Computed values

Cu2CdGeS4 (I-42m); r2SCAN; E_b (hydrogenic donor): 16.9 meV; orbit radius of a donor electron in the hydrogenic model: 39.1 Å; static permittivity ε_s in the screened Coulomb potential of a point charge: 10.9
Y3GaO6 (Cmc21); r2SCAN; E_b (hydrogenic donor): 48.3 meV; orbit radius of a donor electron in the hydrogenic model: 11.0 Å; static permittivity ε_s in the screened Coulomb potential of a point charge: 13.5
AgIn4GaSe8 (P-42m); r2SCAN+rVV10; E_b (hydrogenic donor): 16.6 meV; orbit radius of a donor electron in the hydrogenic model: 39.6 Å; static permittivity ε_s in the screened Coulomb potential of a point charge: 11.0
magnesium orthogermanate (Mg2GeO4) (Pnma); r2SCAN; E_b (hydrogenic donor): 131.0 meV; orbit radius of a donor electron in the hydrogenic model: 7.5 Å; static permittivity ε_s in the screened Coulomb potential of a point charge: 7.4
Mg2CdZn2S5 (I-4m2); r2SCAN; E_b (hydrogenic donor): 58.7 meV; orbit radius of a donor electron in the hydrogenic model: 15.9 Å; static permittivity ε_s in the screened Coulomb potential of a point charge: 7.7
InAsSe (Pbam); r2SCAN+rVV10; E_b (hydrogenic donor): 18.5 meV; orbit radius of a donor electron in the hydrogenic model: 33.6 Å; static permittivity ε_s in the screened Coulomb potential of a point charge: 11.6
Mg3Ga3N5 (P-1); r2SCAN; E_b (hydrogenic donor): 15.4 meV; orbit radius of a donor electron in the hydrogenic model: 33.0 Å; static permittivity ε_s in the screened Coulomb potential of a point charge: 14.2
cubic indium digermanate; r2SCAN; E_b (hydrogenic donor): 9.6 meV; orbit radius of a donor electron in the hydrogenic model: 37.7 Å; static permittivity ε_s in the screened Coulomb potential of a point charge: 19.8
Ga27As25N2 (P1); r2SCAN; E_b (hydrogenic donor): 3.2 meV; orbit radius of a donor electron in the hydrogenic model: 152.5 Å; static permittivity ε_s in the screened Coulomb potential of a point charge: 14.7
AgZn2InS4 (I-42m); r2SCAN+rVV10; E_b (hydrogenic donor): 30.7 meV; orbit radius of a donor electron in the hydrogenic model: 26.0 Å; static permittivity ε_s in the screened Coulomb potential of a point charge: 9.0
Ra3Tm2O6 (I4/mmm); r2SCAN; E_b (hydrogenic donor): 134.0 meV; orbit radius of a donor electron in the hydrogenic model: 3.1 Å; static permittivity ε_s in the screened Coulomb potential of a point charge: 20.4
Zn2GeTe4 (I-42m); r2SCAN+rVV10; E_b (hydrogenic donor): 46.0 meV; orbit radius of a donor electron in the hydrogenic model: 13.4 Å; static permittivity ε_s in the screened Coulomb potential of a point charge: 11.7
ZnAlSbTe (R3m); r2SCAN+rVV10; E_b (hydrogenic donor): 17.1 meV; orbit radius of a donor electron in the hydrogenic model: 38.1 Å; static permittivity ε_s in the screened Coulomb potential of a point charge: 11.1
ZnSn(BO3)2 (R-3); r2SCAN; E_b (hydrogenic donor): 114.2 meV; orbit radius of a donor electron in the hydrogenic model: 6.7 Å; static permittivity ε_s in the screened Coulomb potential of a point charge: 9.7
MgGa2GeN4 (I-42m); r2SCAN; E_b (hydrogenic donor): 35.4 meV; orbit radius of a donor electron in the hydrogenic model: 21.7 Å; static permittivity ε_s in the screened Coulomb potential of a point charge: 9.4
Cd4TeSe3 (Pmm2); r2SCAN+rVV10; E_b (hydrogenic donor): 12.3 meV; orbit radius of a donor electron in the hydrogenic model: 57.4 Å; static permittivity ε_s in the screened Coulomb potential of a point charge: 10.2
Mg3As2 (Ia-3); r2SCAN+rVV10; E_b (hydrogenic donor): 35.5 meV; orbit radius of a donor electron in the hydrogenic model: 17.5 Å; static permittivity ε_s in the screened Coulomb potential of a point charge: 11.5
KCdGeAs2 (P-1); r2SCAN; E_b (hydrogenic donor): 44.0 meV; orbit radius of a donor electron in the hydrogenic model: 11.8 Å; static permittivity ε_s in the screened Coulomb potential of a point charge: 13.8
ZnAl2GeN4 (I-42m); r2SCAN; E_b (hydrogenic donor): 53.2 meV; orbit radius of a donor electron in the hydrogenic model: 15.2 Å; static permittivity ε_s in the screened Coulomb potential of a point charge: 8.9
LiPbI3 (P21/m); r2SCAN+rVV10; E_b (hydrogenic donor): 119.9 meV; orbit radius of a donor electron in the hydrogenic model: 6.3 Å; static permittivity ε_s in the screened Coulomb potential of a point charge: 10.6
BaGe7N10 (Pc); r2SCAN; E_b (hydrogenic donor): 18.7 meV; orbit radius of a donor electron in the hydrogenic model: 23.1 Å; static permittivity ε_s in the screened Coulomb potential of a point charge: 17.0
C3S (Ca3SiO5) (P63mc); r2SCAN; E_b (hydrogenic donor): 110.7 meV; orbit radius of a donor electron in the hydrogenic model: 7.0 Å; static permittivity ε_s in the screened Coulomb potential of a point charge: 9.7
K2ZnGeS4 (I-4); r2SCAN; E_b (hydrogenic donor): 97.7 meV; orbit radius of a donor electron in the hydrogenic model: 8.4 Å; static permittivity ε_s in the screened Coulomb potential of a point charge: 9.3
CuPt-ordered Ga2AsP (R3m); r2SCAN; E_b (hydrogenic donor): 11.9 meV; orbit radius of a donor electron in the hydrogenic model: 48.6 Å; static permittivity ε_s in the screened Coulomb potential of a point charge: 12.4
Mg3In2S6 (R3); r2SCAN; E_b (hydrogenic donor): 74.7 meV; orbit radius of a donor electron in the hydrogenic model: 12.3 Å; static permittivity ε_s in the screened Coulomb potential of a point charge: 8.0
Ag2CuAsS4 (I-4); r2SCAN; E_b (hydrogenic donor): 11.8 meV; orbit radius of a donor electron in the hydrogenic model: 48.9 Å; static permittivity ε_s in the screened Coulomb potential of a point charge: 12.5
SrAg2GeS4 (I222); r2SCAN; E_b (hydrogenic donor): 27.6 meV; orbit radius of a donor electron in the hydrogenic model: 20.4 Å; static permittivity ε_s in the screened Coulomb potential of a point charge: 12.8
Cd2TeSe (I-42d); r2SCAN+rVV10; E_b (hydrogenic donor): 11.8 meV; orbit radius of a donor electron in the hydrogenic model: 59.1 Å; static permittivity ε_s in the screened Coulomb potential of a point charge: 10.3
DyGaO3 (Pnma); r2SCAN; E_b (hydrogenic donor): 23.2 meV; orbit radius of a donor electron in the hydrogenic model: 16.4 Å; static permittivity ε_s in the screened Coulomb potential of a point charge: 18.7
RbNa2P (Pmmn); r2SCAN+rVV10; E_b (hydrogenic donor): 19.3 meV; orbit radius of a donor electron in the hydrogenic model: 34.5 Å; static permittivity ε_s in the screened Coulomb potential of a point charge: 10.8
Zn5Se4S (R3m); r2SCAN+rVV10; E_b (hydrogenic donor): 24.4 meV; orbit radius of a donor electron in the hydrogenic model: 32.1 Å; static permittivity ε_s in the screened Coulomb potential of a point charge: 9.2
Zn3SeS2 (Cc); r2SCAN; E_b (hydrogenic donor): 31.7 meV; orbit radius of a donor electron in the hydrogenic model: 25.4 Å; static permittivity ε_s in the screened Coulomb potential of a point charge: 8.9